DFT results

Within PET-MAD-S 1.6 (machine-learned potential), Y3InN4 in Pm-3m is found to have a ΔH_f of -1.49 eV/atom.

Within r2SCAN+rVV10, trigonal Ge2NbAsTe5 in P3m1 (remark: doubtful: it includes the strain energy of another functional's geometry) is found to have a ΔH_f of -0.07 eV/atom.

monoclinic Co4VZrSi4 in C2/m was studied in DFT-PBEsol, where its ΔH_f equals -0.63 eV/atom.

monoclinic YSc7N8 in P2/m was studied in DFT-PBEsol, where its ΔH_f equals -2.05 eV/atom.

Within PET-MAD-S 1.6 (machine-learned potential), hexagonal CdGa5 in P-6m2 is found to have a ΔH_f of 0.14 eV/atom.

hexagonal Zr2As2S in P6_3/mmc was studied in PET-MAD-S 1.6 (machine-learned potential), where its ΔH_f equals -1.08 eV/atom.

rhombohedral Si2CGe in R3m was studied in DFT-PBE, where its ΔH_f equals 0.38 eV/atom.

tetragonal ordered CsCl0.5Br0.5 in P4/mmm was studied in r2SCAN+D3(BJ), where its ΔH_f equals -2.26 eV/atom.